Calculations on InAl2P2Sb [Cm] with HSE06 yield an average volume per atom of 25 Å³ per atom.
Calculations on RuAgNaCl6 [P312] with HLE17 yield a net magnetic moment μ of 0.2 μB per atom.
Calculations on Co3GeTe4 [I-42m] (in the ferromagnetic phase) with PBEsol yield an average volume per atom of 24 Å³ per atom.
With PBEsol, we obtain for Ir2PuSi2 [P4/nmm] ([110] axis strained uniaxially by +1.5%) (remark: not the ground state) a net magnetic moment μ of 1.0 μB per atom.
With SCAN, we obtain for Zn4TeSSe2 [P1] (remark: doubtful: it includes the strain energy of another functional's geometry) a relative energy vs. the Pm ordering with 62% heteroatomic pairs of -4.118 meV/atom.
With SCAN, we obtain for CdAuP [P63/mmc] a heat of formation of 0.1 eV per atom.
Calculations on TlMnBr3 [Pm-3m] with PBEsol+DMFT yield a calculated electronic band gap of 3.2 eV.
With r²SCAN, we obtain for K2O [Pnma] an elastic Debye temperature θ_D of 283.9 K.
With PBEsol+DMFT, we obtain for Ni3GeTe4 [I-42m] a maximum long-time d-shell magnetic moment in the paramagnetic phase of 0.163 μB, a maximum short-time (τ = 0) d-shell moment of 0.989 μB and a mass enhancement m*/m of 1.542.
Calculations on face-centered cubic Ir with rMS-RPBEl yield an electronic density of states near the Fermi level (within about 0.2 eV) of 0.868 states/eV per atom and a mean Fermi speed of 8.171 10⁵ m/s.
Calculations on alpha-tetrathiafulvalene (C6H4S4) [P2_1/c] (ε_biax = +0.5% in the (001) plane) with r²SCANh yield a calculated electronic band gap of 2.1 eV.
With PBEsol, we obtain for Ir2FeIn [Fm-3m] a net magnetic moment μ of 1.1 μB per atom.
With TM, we obtain for Al3Se3S [R-3m] a heat of formation of -0.8 eV per atom.
With r²SCAN, we obtain for LaEuAg2Cu2Ge4 [C222] (on the lattice of SrEuAg2Cu2Ge4) a net magnetic moment μ of 0.7 μB per atom.
With HSE06+D3, we obtain for SnTeS4 [P2/m] ([100]–[010] shear strain: +4.5%) an average electron effective mass of 0.45 mₑ.
With r²SCAN, we obtain for Zn4Rh4MgLi3 [Cm] an electronic density of states near the Fermi level (within about 0.4 eV) of 0.409 states/eV per atom, a G_VRH of 40.13 GPa, a VRH Young's modulus of 107.4 GPa, a Poisson's ratio (Hill) of 0.338, an aggregate compressional wave velocity V_P of 4.702 km/s and a speed of sound (shear waves, polycrystal) of 2.328 km/s.
Calculations on BiIn3Ag2 [Fmm2] with HSE06 yield a heat of formation of 0.0 eV per atom.
With TASK, we obtain for BaAlGeH [P3m1] (+1% uniaxial strain along [0001]) a calculated minimum vertical band gap of 1.872 eV.
With SevenNet-l3i5+D3(BJ) (machine-learned potential), we obtain for C12H24N2S2 [P-1] a heat of formation of -0.2 eV per atom.
Calculations on MgSr4O5 [I4/m] with B1WC yield an average volume per atom of 15 Å³ per atom.
With PBEsol, we obtain for Ti3C [Pnma] an electronic density of states near the Fermi level (within about 0.4 eV) of 0.839 states/eV per atom, a G_VRH of 91.74 GPa, a VRH Young's modulus of 231.5 GPa, a Poisson's ratio (Hill) of 0.262, an aggregate compressional wave velocity V_P of 7.548 km/s and a speed of sound (shear waves, polycrystal) of 4.289 km/s.
With r²SCAN, we obtain for Fe3Al [Fm-3m] a net magnetic moment μ of 1.9 μB per atom. Experiment gives it a saturation moment per atom of 1.3 μB.
With HSE06, we obtain for KRbCl2F12 [R-3] (ε_biax = -2% in the (11-20) plane) an average volume per atom of 15 Å³ per atom.
Calculations on Ag2CdSiS3Te [Cm] (+2.4% biaxial strain in the (001) plane) with HSE06 yield a longest Te–neighbour distance in the first coordination sphere of 2.830 Å and a relative change in the (001) interplanar spacing of -3.123 %.
Calculations on CoRh2Se4 [C2/m] (+3.6% shear strain between [001] and [010]) with BEEF-vdW yield a net magnetic moment μ of 0.1 μB per atom.
With WC, we obtain for SnMnGe [I4mm] an average volume per atom of 17 Å³ per atom.
With PBEsol, we obtain for Sn2MgSb2 [R-3m] a K_0 of 47 GPa.
With PBEsol, we obtain for CdMgRb2F6 [Fm-3m] (ε_biax = +1% in the (001) plane) an E_strain of 1.202 meV/atom and an avg. in-plane stress (+ = tension) of 1.287 GPa.
With r²SCAN, we obtain for CsCuAs [C2/m] (-1.5% biaxial strain in the (100) plane) (remark: doubtful: the k-mesh, or the interpolation on it, may be too coarse) a nearest-neighbor distance averaged over all atoms of 2.714 Å, a minimum distance from Cu to its nearest neighbors of 2.306 Å and a longest Cu–neighbour distance in the first coordination sphere of 2.488 Å.
With PBEsol, we obtain for AuRb5O2Se [P4/mmm] a C33 of 62.46 GPa, a C44 of 6.36 GPa, a Poisson's ratio (Hill) of 0.309, an aggregate compressional wave velocity V_P of 2.968 km/s, a speed of sound (shear waves, polycrystal) of 1.560 km/s and an elastic Debye temperature θ_D of 164.1 K.
With PBEsol, we obtain for Al5As4Sb [I-4] (+2.25% [001] uniaxial strain, lateral dimensions fixed) a hole effective mass (harmonic mean over directions) of 0.214 mₑ, an E_strain of 3.712 meV/atom and a uniaxial tensile stress (negative in compression) of 2.238 GPa.
Calculations on BiLaMg2O6 [R3] with r²SCAN yield an average volume per atom of 13 Å³ per atom.